Computed values

When ScAuLiAl (F-43m) is calculated with RPA@r²SCAN, the formation energy is -0.64 eV/atom.

We ran DFT (PBEsol) on Cu4ZnAl (P-1, no. 2) (remark: doubtful: it relaxed to a cell whose proportions differ from the given one's by over 8%) and found that its formation energy is -0.14 eV/atom.

When Na2Ga2GeSn (P-6m2, no. 187) is calculated with SevenNet-l3i5 (machine-learned potential), the formation energy is -0.11 eV/atom.

We ran DFT (PBEsol) on Mg5Zr4 (I4/mmm, no. 139) and found that its formation energy is 0.01 eV/atom.

We ran DFT (r2SCAN) on In4TeS3 (C2/m) (Cm order with 50% unlike pairs) and found that its formation energy is -0.60 eV/atom.

We ran DFT (PBEsol) on LiSeAsO (Cm) and found that its formation energy is -0.98 eV/atom.

When BaSrTl4Te4 (P2/m) is calculated with rVV10, the formation energy is -0.87 eV/atom.

When SrNi2Sb2 (I4/mmm) is calculated with DFT (r2SCAN), the formation energy is -0.58 eV/atom.